First-principles data

crystal	symmetry	case	method	remark	result
Mo$_3$Ir$_2$Cu$_3$	R32	point defect Va$_{\mathrm{Cu}}^{×}$, 32 atoms/cell	HSE06	-	density of states within about 0.4 eV of the Fermi energy 0.501 states/eV per atom
RuAl$_6$	Cmcm	point defect Mg$_{\mathrm{Ru}}$, site fraction 1/4	r²SCAN	-	density of states within about 0.4 eV of the Fermi energy 0.356 states/eV per atom
SrCuAs	P63/mmc	-	GGA-PBEsol	-	density of states within about 0.4 eV of the Fermi energy 0.180 states/eV per atom
W$_2$Rh$_9$Zn	P4/mmm	point defect Pd$_{\mathrm{Rh}}$ (site 4 of 4), dopant: Pd, 11.1%	r2SCAN+SOC	-	density of states within about 0.4 eV of the Fermi energy 0.729 states/eV per atom
SrCaAuSi3	Fmmm	Sb substituting for Si (site 1 of 2), 1 in 12	SG4	-	density of states within about 0.4 eV of the Fermi energy 0.263 states/eV per atom
YbRhIn$_5$	P4/mmm	point defect Ta$_{\mathrm{Yb}}$, site fraction 1/4	HSE06	doubtful	density of states within about 0.4 eV of the Fermi energy 0.252 states/eV per atom
HfTa$_2$AlC$_2$	P6$_3$/mmc	point defect Ti$_{\mathrm{Hf}}$, dopant: Ti, 25%	r2SCAN+SOC	-	density of states within about 0.4 eV of the Fermi energy 0.261 states/eV per atom
MnIr$_3$Al$_2$	P-3m1	point defect Ga$_{\mathrm{Al}}$, site fraction 1/12	GGA-PBEsol	-	density of states within about 0.4 eV of the Fermi energy 0.357 states/eV per atom; electron spin polarization in an energy window around E$_F$ 73.95 %; net μ$_{spin}$ per cell 24.25 Bohr magnetons; maximum atom-resolved spin moment 3.425 Bohr magnetons
YSc$_2$Pt$_9$	P4/mmm	point defect Va$_{\mathrm{Pt}}^{×}$ (site 3 of 4), 24 atoms/cell	r²SCAN	-	density of states within about 0.4 eV of the Fermi energy 0.629 states/eV per atom
Mo$_6$CoAg	Pm-3	point defect Pt$_{\mathrm{Ag}}$, site fraction 1/4	r²SCAN	-	density of states within about 0.4 eV of the Fermi energy 0.846 states/eV per atom; electron spin polarization in an energy window around E$_F$ -13.80 %; maximum atom-resolved spin moment 1.830 Bohr magnetons
TiZrCN	R3m	point defect Va$_{\mathrm{Ti}}^{×}$, 28 atoms/cell	MS2	-	density of states within about 0.4 eV of the Fermi energy 0.197 states/eV per atom
monoclinic Pt$_3$Si	-	point defect Sn$_{\mathrm{Si}}$, site fraction 1/8	r²SCAN	-	density of states within about 0.4 eV of the Fermi energy 0.312 states/eV per atom
ZrCoZn$_4$	Pmma	point defect Zn$_{\mathrm{Co}}^{×}$, 24 atoms/cell	HSE06	-	density of states within about 0.4 eV of the Fermi energy 0.354 states/eV per atom
CaLaBi$_6$	P4/mmm	point defect As$_{\mathrm{Bi}}$ (next to 8 Bi and 4 Ca), site fraction 1/24	r²SCAN	-	density of states within about 0.4 eV of the Fermi energy 0.527 states/eV per atom
VCrB$_2$	Amm2	point defect W$_{\mathrm{V}}$, site fraction 1/7	GGA-PBEsol	-	density of states within about 0.4 eV of the Fermi energy 0.544 states/eV per atom
CeNiB$_4$	I4/mmm	point defect Va$_{\mathrm{B}}^{×}$ (4-fold site), 24 atoms/cell	GGA-PBEsol	-	density of states within about 0.4 eV of the Fermi energy 0.966 states/eV per atom
Ni$_9$Sn$_2$Sb	P4/mmm	point defect Au$_{\mathrm{Ni}}$ (site 4 of 4), site fraction 1/36	r²SCAN	-	density of states within about 0.4 eV of the Fermi energy 0.599 states/eV per atom
ZrNi5Al4	P4/mmm	neutral Ni vacancy (site 2 of 3), 40-atom cell	GGA-PBEsol	-	density of states within about 0.4 eV of the Fermi energy 0.579 states/eV per atom
OsSi	Pm-3m	point defect Ru$_{\mathrm{Os}}$, site fraction 1/16	GGA-PBEsol	-	density of states within about 0.4 eV of the Fermi energy 0.155 states/eV per atom
K$_4$W$_2$OCl$_{10}$	Fmmm	-	r2SCAN+SOC	-	density of states within about 0.4 eV of the Fermi energy 0.518 states/eV per atom
Co2Cu3NiAl6	Pm	-	r²SCAN	-	density of states within about 0.4 eV of the Fermi energy 0.361 states/eV per atom; mixing energy relative to Co$_5$NiAl$_6$ and Cu$_5$NiAl$_6$ in the P2/m structure -20.54 meV atom⁻¹
BaSc$_4$Ga$_5$	P4/mmm	-	GGA-PBEsol	-	density of states within about 0.4 eV of the Fermi energy 0.603 states/eV per atom
ZrNb$_5$Mo$_{10}$	I-42m	near configuration	r²SCAN	-	density of states within about 0.4 eV of the Fermi energy 0.612 states/eV per atom; energy change ΔE on forming the pair from isolated defects -0.004 eV
HfTa2Nb5N8	P1	neutral N vacancy (site 1 of 8), 32-atom cell	r²SCAN	-	density of states within about 0.4 eV of the Fermi energy 0.254 states/eV per atom